Computed values

Within r²SCAN, the (010) surface of TiRu6Si5 in Cmmm (18.7 Å film) is found to have a nearest-neighbor distance averaged over all atoms of 2.485 angstrom, a distance between the top and bottom atomic planes of the slab of 16.79 angstrom and a shortest nearest-neighbor distance of 2.435 angstrom. Within r²SCAN, the (100) surface of YScNi2Zn in Imm2 (10.3 Å film) is found to have a nearest-neighbor distance averaged over all atoms of 2.502 angstrom, a distance between the top and bottom atomic planes of the slab of 8.587 angstrom and a shortest nearest-neighbor distance of 2.312 angstrom. The (10-11) surface of corundum-type V2O3 in R-3c (7.9 Å film) was studied in r²SCAN (remark: doubtful), where its nearest-neighbor distance averaged over all atoms equals 1.866 angstrom, its distance between the top and bottom atomic planes of the slab equals 7.811 angstrom and its shortest nearest-neighbor distance equals 1.780 angstrom. Within HSE06, the (100) surface of Ni2PtF8 in C2/m (9.2 Å film) (remark: not the ground state) is found to have a nearest-neighbor distance averaged over all atoms of 1.936 angstrom, a distance between the top and bottom atomic planes of the slab of 7.832 angstrom and a shortest nearest-neighbor distance of 1.879 angstrom. The (10-11) surface of Mn3Ge in P6_3/mmc (12.0 Å film) was studied in GGA-PBEsol (remark: doubtful), where its nearest-neighbor distance averaged over all atoms equals 2.446 angstrom, its distance between the top and bottom atomic planes of the slab equals 11.21 angstrom and its shortest nearest-neighbor distance equals 2.373 angstrom. The (100) surface of Cs2PdHgCl6 in I4/mmm (3.7 Å film) was studied in HSE06, where its nearest-neighbor distance averaged over all atoms equals 2.512 angstrom, its distance between the top and bottom atomic planes of the slab equals 3.274 angstrom and its shortest nearest-neighbor distance equals 2.260 angstrom. Within r²SCAN, the (001) surface of Sc2InN3 in Pmmn (9.6 Å film) is found to have a nearest-neighbor distance averaged over all atoms of 2.200 angstrom, a distance between the top and bottom atomic planes of the slab of 7.865 angstrom and a shortest nearest-neighbor distance of 2.136 angstrom. Within r²SCAN, the (100) surface of AlAsO4 in Cmmm (15.0 Å film) is found to have a nearest-neighbor distance averaged over all atoms of 1.802 angstrom, a distance between the top and bottom atomic planes of the slab of 14.43 angstrom and a shortest nearest-neighbor distance of 1.721 angstrom.